Computed values

compound	case	functional	remark	KIE (k_H/k_D) of the forward reaction at 125 °C	KIE (k_H/k_D) of the forward reaction at 400 °C
near-interface Si dangling bond with Si-Ge, Si-O and Si-Si back bonds in the stack of SiO2 on Si0.5Ge0.5(001) biaxially strained to match Si	0.7 Å into the Si0.5Ge0.5 from interface 2, total charge 0, reaction: Si-H + HF → Si-F + H2	r2SCAN + harmonic transition-state theory	one path at one site in one model; only H's modes are counted; no tunnelling; not checked against measurements	3.2	2.2
ordinary Ge-Ge bond near the interface between GeO2 and Ge(001) (model 2)	0.0 Å into the Ge from interface 1, total charge 0, reaction: Ge-Ge + HF → Ge-F + H-Ge	r2SCAN + harmonic transition-state theory	one path at one site in one model; may include a change elsewhere in the stack; only H's modes are counted; no tunnelling; not checked against measurements	4.0	2.3
a Si dangling bond (backed by three O) near the interface of SiO2 on Si(001) (model 3)	3.6 Å into the amorphous SiO2 from interface 2, total charge 0, reaction: Si-H + NH3 → Si-NH2 + H2	r2SCAN + harmonic transition-state theory	one path at one site in one model; the reactants have a lower arrangement; only H's modes are counted; no tunnelling; not checked against measurements	4.9	2.7
S vacancy in the near-interface region of amorphous HfO2 on a single WS2 layer	1.5 Å into the monolayer WS2 from interface 2, total charge +1, reaction: H in the S vacancy → the vacancy + H on a nearby anion	r2SCAN+rVV10 + harmonic transition-state theory	one path at one site in one model; only H's modes are counted; no tunnelling; not checked against measurements	1.0	1.2